Calculated properties

1. W(110) bearing 8.0 terrace F per nm², etch step *WF5 + *F → WF6(g) (the W is an adatom, and takes F from the terrace), 1.13 nm² surface cell: r2SCAN+rVV10 W-F distance at the transition state (a bond that the reaction forms) 2.03 Å, W-F distance at the transition state (a bond that the reaction breaks, shorter of two) 2.67 Å, W-F distance at the transition state (a bond that the reaction breaks, longer of two) 3.99 Å, lower bound on the transition state's imaginary frequency 84 cm-1